{"compound": "SbI₃Cl₃F₅", "space_group": "P1", "method": "r2SCAN+rVV10", "remark": "doubtful: it includes the strain energy of another functional's geometry", "mixing energy relative to SbI₃Cl₈ and SbI₃F₈ in the P1̄ structure [meV atom⁻¹]": 49.17}
{"compound": "SbI3Cl5F3", "space_group": "P1", "method": "PBE+D3(BJ)", "remark": "doubtful: the cell and its end members may not have kept one structure", "mixing energy relative to SbI₃Cl₈ and SbI₃F₈ in the P1̄ structure [meV atom⁻¹]": 26.75}